According to r2SCAN for the defects, against the other code's G0W0 band edges, Ba2CdO3 (C2/c) has a p-type pinning energy E_pin(p) − E_VBM(G₀W₀) of 0.94 eV and an E_CBM(G0W0) − EF at the n-type doping limit of 0.41 eV.